With HSE06, we obtain for In on Al's site near the interface of amorphous Al2O3 on bixbyite In2O3(001) (0.9 Å into the amorphous Al2O3 from interface 1, at a site bonded to 4 O) (remark: one site in one model; shallow levels aren't counted) a most stable charge state from the valence-band maximum to the conduction-band minimum of bixbyite In₂O₃ of 0.00 e.